{"formula": "Sn₃CuAu₂", "sg": "R3̄c", "case": "(112̄0) slab, 3.7-Å-thick slab", "xc": "DFT (PBE)", "density of states within about 0.2 eV of the Fermi level [states/eV per atom]": 0.622}
{"formula": "GaIn₃Te₂Se₂", "sg": "Cm", "case": "freestanding sheet, 1-layer slab", "xc": "HSE06 hybrid DFT", "calculated smallest direct gap [eV]": 1.994}
{"formula": "CdHg3Se4", "sg": "P-43m", "xc": "PET-OMAD-S+D3(BJ) (machine-learned potential)", "bulk modulus [GPa]": 56}
{"formula": "gallium(III) arsenide", "sg": "P6₃/mmc", "case": "(112̄0) slab, 7.5-Å-thick slab", "xc": "DFT (PBE)", "surface energy [J/m2]": 0.2, "measured": "GaAs (F-43m): surface energy 0.76 J/m² ((110) face, fracture surface energy)"}
{"formula": "hcp Ag", "sg": "P63/mmc", "case": "(11-20) surface, 7.3 Å film", "xc": "WC", "calculated band gap [eV]": 0.0, "measured": "bulk Ag (Fm-3m): band gap 0 eV (a metal, no gap)"}
{"formula": "NbSi3C4", "sg": "R3m", "xc": "r2SCAN meta-GGA", "lattice constant a [Å]": 3.139, "lattice constant c [Å]": 31.80, "density [g/cm³]": 4.133, "mean distance to the nearest neighbour [Å]": 1.919, "shortest distance between two atoms [Å]": 1.892}
{"formula": "Cu₂ScN₂I", "sg": "P6̄m2", "xc": "r2SCAN meta-GGA", "lattice constant a [Å]": 3.267, "lattice constant c [Å]": 9.427, "density [g/cm³]": 6.232, "mean distance to the nearest neighbour [Å]": 2.176, "shortest distance between two atoms [Å]": 2.024}
{"formula": "alpha-cesium lead tribromide", "xc": "DFT (PBE)", "remark": "doubtful: it includes the strain energy of another functional's geometry", "formation energy [eV/atom]": -1.4}